First-principles data

1L-MoTeS/1L-MoₓW₁₋ₓTe₂ (x = 0.25) / r²SCAN+rVV10 with HSE06 band edges (remark: unreliable, as it has next to no gap; this method failed a lab check: barrier for holes) / hole barrier from the lower sheet into the upper: 1.25 eV
HfSeS on PtS2 / r²SCAN+rVV10 with HSE06 band edges (remark: this method failed a lab check: barrier for holes) / hole barrier from the lower sheet into the upper: -0.756 eV
1L-PtSe₂/1L-ZrSeS / r²SCAN+rVV10 with HSE06 band edges (remark: this method failed a lab check: barrier for holes) / hole barrier from the lower sheet into the upper: -0.341 eV
1L-MoS₂/1L-PdSe₂ / r²SCAN+rVV10 with HSE06 band edges (remark: this method failed a lab check: barrier for holes) / hole barrier from the lower sheet into the upper: 0.230 eV
GaS on ZrNCl / r²SCAN+rVV10 with HSE06 band edges (remark: this method failed a lab check: barrier for holes) / hole barrier from the lower sheet into the upper: -0.605 eV
In2Se3-tet on HfNCl / r²SCAN+rVV10 with HSE06 band edges (remark: this method failed a lab check: barrier for holes) / hole barrier from the lower sheet into the upper: -1.99 eV
MoTe2 on WS2 / r²SCAN+rVV10 with HSE06 band edges (remark: this method failed a lab check: barrier for holes) / hole barrier from the lower sheet into the upper: -0.747 eV
1L-LaOI/1L-BiBrTe / r²SCAN+rVV10 with HSE06 band edges (remark: this method failed a lab check: barrier for holes) / hole barrier from the lower sheet into the upper: 1.09 eV